DFT results

We ran PET-MAD-S 1.6+D3(BJ) (machine-learned potential) on InBiSb$_4$Te$_9$ in Cm and found that its volume is 32.8 Å³/atom.

We ran SCAN on Sn2Si4C3Ge3 in P3m1 and found that its density of states within about 0.4 eV of the Fermi level is 0.093 states/eV per atom.